Simulation summary

According to HSE06 on r2SCAN geometries, an In atom (bonded to 5 O; 3.73 Å from the defect) at an O vacancy (charge 0; the missing O was bonded to 2 In and 1 Ga; nearest metals In at 1.7 Å, In at 1.8 Å, Ga at 2.2 Å, Ga at 2.9 Å and In at 3.4 Å) in a-InGaZnO$_{4}$ at a low density of 5.24 g/cm³ (remark: such values missed their lab check, which had only other elements; a learned potential made the glass) has a quadrupole coupling C_Q of ¹¹⁵In of -236 MHz.